{"compound": "Si2ON2", "space_group": "Cmc21", "system": "Sc on Si's site", "method": "r2SCAN with HSE06 band edges + a polaron self-interaction correction", "remark": "such peaks were too low in GaN; this method missed its lab check on levels", "free-to-bound emission peak (radiative electron capture, initial q = 0) [eV]": 4.15}
{"compound": "monoclinic InGaZnO4", "space_group": "P2/m", "system": "nearest-neighbor V_Ga–V_O pair, Ga and Zn ordered in rows, charge -1, on the O site with 2 Ga at 1.88 to 2.15 Å and 2 Zn at 1.97 Å, atom: Zn with 5 O at 1.95 to 2.11 Å, 3.0 Å from the defect", "method": "r2SCAN ΔSCF", "remark": "such values missed their lab check, which had only other elements", "Zn 2p core-electron binding energy shift (ΔCEBE) relative to the pristine lattice [eV]": -0.91, "initial-state component of the zinc 2p XPS chemical shift, referenced to the defect-free host [eV]": -0.92, "final-state contribution to the Zn 2p core-level shift relative to the perfect crystal [eV]": 0.01}
{"compound": "fragmentation of an isolated Ga(SiCl3)Cl2 molecule into GaCl2⁻ and SiCl3 upon electron attachment", "method": "ωB97M-V//ωB97X-D3(BJ)", "remark": "not checked against measurements", "thermochemical threshold at 0 K [eV]": -0.25}
{"compound": "otherwise H-covered Si(001)-2×1, with one As atom in the nearest like top site that isn't bonded to the site", "system": "reaction SiHCl3(g) → SiHCl2* + Cl* (dissociative adsorption) at the two atoms of one dimer (bare Si and bare Si), no H on As, 2.36 nm² cell", "method": "transition-state theory on RPBE//r2SCAN+rVV10", "remark": "r2SCAN+rVV10 missed its lab check on barriers", "log₁₀ of the rate of crossing the barrier from the gas, per free site, in s⁻¹, at p = 1 Torr and T = 400 °C": -2.6, "log₁₀ of the rate of crossing the barrier from the gas, per free site, in s⁻¹, at p = 1 Torr and T = 600 °C": -1.6, "log₁₀ of the rate of crossing the barrier from the gas, per free site, in s⁻¹, at p = 1 Torr and T = 800 °C": -1.0, "log₁₀ of the rate of crossing the barrier from the gas, per free site, in s⁻¹, at p = 1 Torr and T = 1000 °C": -0.6}
{"compound": "reaction CoOCl⁺(g) → CoCl⁺(g) + O(g)", "method": "ωB97M-V//ωB97X-D3(BJ)", "remark": "not checked against measurements; unsure, as CCSD(T) disagrees; the double hybrid and the other functionals disagree; a ground state's spin is unsure", "E_diss at 0 K [eV]": 1.45}
{"compound": "orthorhombic NbNiAs2", "space_group": "Pnma", "system": "r2SCAN-relaxed structure, b < a < c", "method": "r2SCAN + spin-orbit coupling", "Fermi velocity averaged over the Fermi surface [×10⁵ m/s]": 3.60}
{"compound": "the gas-phase protolysis IrF6 + HN(CH3)2 → Ir(N(CH3)2)F5 + HF", "method": "transition-state theory with Eckart tunneling on PBE0-D3(BJ)//ωB97X-D3(BJ)", "remark": "the same calculation in ωB97M-V missed its lab check on rates; needs a change of spin, so may be far slower; strong spin-orbit coupling is left out", "log10 of the high-pressure-limit rate constant (cm³ molecule⁻¹ s⁻¹) at 100 °C on the quartet surface": -16.4, "log10 of the high-pressure-limit rate constant (cm³ molecule⁻¹ s⁻¹) at 200 °C on the quartet surface": -15.5, "log10 of the high-pressure-limit rate constant (cm³ molecule⁻¹ s⁻¹) at 300 °C on the quartet surface": -14.9, "log10 of the high-pressure-limit rate constant (cm³ molecule⁻¹ s⁻¹) at 400 °C on the quartet surface": -14.5}
{"compound": "non-crystalline Ga2O3", "system": "Ga atom (neighbours O at 1.87, 1.88, 1.89 and 2.28 Å; H at 1.69 Å; nearest metal Ga at 2.83 Å; 1.69 Å from the defect) at an O vacancy holding one H (charge 0; as H on metal; the missing O was bonded to 3 Ga; nearest metals Ga at 1.7 Å, Ga at 2.0 Å, Ga at 2.2 Å, Ga at 3.0 Å and Ga at 3.4 Å)", "method": "HSE06 on r2SCAN geometries", "remark": "a learned potential made the glass; this form is never the stable one in HSE06", "N_s↑ − N_s↓ in the atom's PAW sphere [electrons]": 0.038, "atomic p spin population (PAW sphere) [electrons]": 0.039, "d-orbital spin population in the atom's PAW sphere [electrons]": 0.009}
{"compound": "O interstitial near the amorphous HfO2/amorphous SiO2 interface", "system": "2.2 Å into the amorphous SiO2 from interface 2, bonded to 1 O + 1 Si at charge 0, bonded to 1 Hf + 1 Si at charge -2", "method": "HSE06", "remark": "one site in one model", "integrated spin density in charge state -2 [Bohr magnetons]": 0.00, "O–Si bond length, the shortest bond of the O atom, in charge state -2 [Å]": 1.604, "IAO partial charge on O (charge state -2) [e]": -0.84}
{"compound": "clean TiN(100) surface", "system": "reaction [C4H9S]* + Mo(PhEt)2 → [C4H9S]Mo(PhEt)* + PhEt (Mo(PhEt)2 = bis(ethylbenzene)molybdenum) at a full inhibitor layer of butanethiol (bound by BuSH → C4H9S* + ½ H2; 5.6 per nm²), less one molecule per cell,, 1.78 nm² of surface per supercell", "method": "optB88-vdW//r2SCAN+rVV10", "remark": "not checked against measurements; a structure isn't fully relaxed; from a constrained structure, not a true saddle; the reference layer relaxed to a lower form", "ΔE_TS (vs. separated reactants) [eV]": 2.63}
{"compound": "single Nb adatom on 1 ML pseudomorphic Nb/Mo(110)", "method": "r2SCAN+rVV10", "remark": "this method missed its lab check on metal adatoms; the added element's arrangement is assumed", "E_ad, free-atom reference (negative for exothermic adsorption) [eV]": -5.061}
{"compound": "orthorhombic NiAs2", "space_group": "Pbca", "system": "r2SCAN-relaxed structure, a < b < c", "method": "r2SCAN + spin-orbit coupling", "ρλ along the a axis at constant λ [×10⁻¹⁶ Ω m²]": 65.7, "product of bulk resistivity and electron mean free path for current along b, with constant mean free path [×10⁻¹⁶ Ω m²]": 60.0, "ρ₀λ product along c (constant mean free path approximation) [×10⁻¹⁶ Ω m²]": 47.2, "ratio λ/⟨σ⟩ of mean free path to direction-averaged conductivity (constant λ) [×10⁻¹⁶ Ω m²]": 56.5}
{"compound": "monoclinic Al8Mo3", "space_group": "C2/m", "system": "V_Mo, angle between the a and c axes of 101°", "method": "PBEsol", "remark": "the same calculation in r2SCAN missed its lab check on diffusion in compounds", "E_f,eff (300 °C, stoichiometric composition) [eV]": 1.66}
{"compound": "amorphous In-Zn oxide (In:Zn = 1:1)", "system": "In atom (with a share of the trapped electrons; neighbours O at 2.06, 2.15 and 2.17 Å; nearest metal In at 2.78 Å; 2.25 Å from the defect) at interstitial H (charge -1; as a hydroxyl; nearest metals In at 2.3 Å, In at 2.7 Å, Zn at 2.8 Å, In at 2.8 Å and Zn at 3.0 Å)", "method": "LAK ΔSCF on r2SCAN geometries", "remark": "not checked against measurements; a learned potential made the glass; it may ionize in a larger cell; metals trap two of the electrons, and in HSE06 such forms are almost never as stable as charge +1; includes a lasting rearrangement of the glass; without the cell's charged background, about 0.2 eV higher per unit of positive charge", "ΔBE(In 3d) relative to the In mean in the defect-free film [eV]": -0.20}
{"compound": "methylated amorphous SiO2 (a model of SiOCH), with 2.8 Si-CH3 and 1.4 OH per nm²", "system": "reaction C4H10O3P* + H2O → BuPO3H2 + OH* at a full inhibitor layer of butylphosphonic acid (bound by BuPO3H2 + OH* → PC4H10O3* + H2O; 0.7 per nm²), 1.45 nm² cell", "method": "ωB97M-V//r2SCAN+rVV10", "remark": "r2SCAN+rVV10 missed its lab check on layers' densities and losses; one patch of a glass that a learned potential made; the products lie above the transition state; the saddle covers only an earlier part of the step; the slab may have a lower form", "surface reaction barrier starting from the adsorbed state [eV]": 0.63, "ΔE_TS (vs. separated reactants) [eV]": 0.18}
{"compound": "the reaction SiBr2Cl* → SiBrCl* + Br* on Si-terminated C54-TiSi2(111)", "method": "rev-vdW-DF2", "TS Si···Br distance (bond cleavage) [Å]": 3.08, "magnitude of the imaginary frequency at the transition state in the rigid-slab approximation [1/cm]": 32, "net Bader charge of the adsorbate at the transition state [e]": -0.74, "ZPE correction to the forward barrier [eV]": -0.01}